{"formula": "Pca2₁ ZrO₂ with 6.25% Y on cation sites and compensating vacancies on 1.56% of O sites, dopants filling adjacent cation planes perpendicular to the b axis in turn", "case": "Zr₃₀Y₂O₆₃ cell at zero stress, coherent polarization reversal via the tetragonal structure", "xc": "DFT (LDA)", "spontaneous polarization (half the charge switched along c) [μC/cm²]": 50.2}
{"formula": "wz-Al₀.₇₅Sc₀.₂₅N with a cation-site Ga concentration of 16.7%", "case": "biaxially strained (+2%) (0001) film, single Al₂₈Sc₁₂Ga₈N₄₈ SQS, coherent polarization reversal through the layered hexagonal phase", "xc": "r²SCAN+rVV10", "spontaneous polarization (half the charge switched along c) [μC/cm²]": 107.3, "mean travel of the anions relative to the cations [Å]": 1.012, "effective charge of an anion over its travel [e]": -3.07}
{"formula": "wz-GaN with a cation-site B concentration of 16.7%", "case": "biaxially strained (+3%) (0001) film, single Ga₄₀B₈N₄₈ SQS, coherent polarization reversal through the layered hexagonal phase", "xc": "DFT (LDA)", "spontaneous polarization (half the charge switched along c) [μC/cm²]": 136.4}
{"formula": "noncentrosymmetric orthorhombic Pca2₁ polymorph of HfO₂", "case": "biaxial strain +3% in the (001) film plane, domain-wall-free polarization switching through the t-phase", "xc": "DFT-PBEsol", "remark": "not checked against measurements; the tetragonal structure is no minimum here, so the path may pass by others", "spontaneous polarization (half the charge switched along c) [μC/cm²]": 42.1}
{"formula": "Zn-substituted wurtzite Al₀.₇₅Sc₀.₂₅N, 18.8% on cation sites, with 6.25% of N sites vacant to compensate", "case": "σ = 0, Al₂₇Sc₁₂Zn₉N₄₅ SQS (one configuration), homogeneous P reversal, wurtzite → h-BN-like → inverted wurtzite", "xc": "DFT-r2SCAN", "spontaneous polarization (half the charge switched along c) [μC/cm²]": 99.4}
{"formula": "wz-GaN with a cation-site Sc concentration of 8.33%", "case": "biaxially strained (+2%) (0001) film, single Ga₄₄Sc₄N₄₈ SQS, coherent polarization reversal through the layered hexagonal phase", "xc": "r²SCAN+rVV10", "spontaneous polarization (half the charge switched along c) [μC/cm²]": 122.4, "mean travel of the anions relative to the cations [Å]": 1.188, "effective charge of an anion over its travel [e]": -3.05}
{"formula": "wurtzite Al0.83Sc0.17N with Y on 2.08% of the cation sites", "case": "stress-free, one quasi-random Al39Sc8YN48 cell, uniform polarization reversal through the layered hexagonal structure", "xc": "DFT-r2SCAN", "spontaneous polarization (half the charge switched along c) [μC/cm²]": 122.7}
{"formula": "wz-AlN with a cation-site Ga concentration of 83.3%", "case": "σ = 0, Ga₄₀Al₈N₄₈ SQS (one configuration), homogeneous P reversal, wurtzite → h-BN-like → inverted wurtzite", "xc": "DFT (LDA)", "spontaneous polarization (half the charge switched along c) [μC/cm²]": 137.0}
{"formula": "wz-Al₀.₆₇Sc₀.₃₃N with a cation-site Y concentration of 8.33%", "case": "biaxially strained (-3%) (0001) film, single Al₂₈Sc₁₆Y₄N₄₈ SQS, coherent polarization reversal through the layered hexagonal phase", "xc": "DFT-PBEsol", "spontaneous polarization (half the charge switched along c) [μC/cm²]": 119.5}
{"formula": "wz-Al₀.₈₃Sc₀.₁₇N with a cation-site Gd concentration of 8.33%", "case": "σ = 0, Al₃₆Sc₈Gd₄N₄₈ SQS (one configuration), homogeneous P reversal, wurtzite → h-BN-like → inverted wurtzite", "xc": "DFT (LDA)", "spontaneous polarization (half the charge switched along c) [μC/cm²]": 115.6}
{"formula": "wurtzite GaN with Sc on 41.7% of the cation sites", "case": "(0001) film at +1% biaxial strain, one quasi-random Ga28Sc20N48 cell, uniform polarization reversal through the layered hexagonal structure", "xc": "DFT (LDA)", "spontaneous polarization (half the charge switched along c) [μC/cm²]": 106.1}
{"formula": "wurtzite Al0.75Sc0.25N with Y on 16.7% of the cation sites", "case": "(0001) film at +2% biaxial strain, one quasi-random Al28Sc12Y8N48 cell, uniform polarization reversal through the layered hexagonal structure", "xc": "DFT-r2SCAN", "spontaneous polarization (half the charge switched along c) [μC/cm²]": 87.3}
{"formula": "wurtzite Al0.75Sc0.25N with B on 12.5% of the cation sites", "case": "stress-free, one quasi-random Al30Sc12B6N48 cell, uniform polarization reversal through the layered hexagonal structure", "xc": "DFT-PBEsol", "spontaneous polarization (half the charge switched along c) [μC/cm²]": 112.7}
{"formula": "w-GaN with 16.7% Sc on the cation sublattice, ordered as complete columns parallel to c", "case": "homogeneous ferroelectric switching via the layered hexagonal (h-BN-like) state, Ga₄₀Sc₈N₄₈ supercell, zero external stress", "xc": "DFT-r2SCAN", "spontaneous polarization (half the charge switched along c) [μC/cm²]": 125.0}
{"formula": "wz-GaN with a cation-site Y concentration of 16.7%", "case": "biaxially strained (-2%) (0001) film, single Ga₄₀Y₈N₄₈ SQS, coherent polarization reversal through the layered hexagonal phase", "xc": "DFT-PBEsol", "spontaneous polarization (half the charge switched along c) [μC/cm²]": 130.0}
{"formula": "wz-GaN with a cation-site Gd concentration of 8.33%", "case": "biaxially strained (-1%) (0001) film, single Ga₄₄Gd₄N₄₈ SQS, coherent polarization reversal through the layered hexagonal phase", "xc": "DFT-r2SCAN", "spontaneous polarization (half the charge switched along c) [μC/cm²]": 130.8}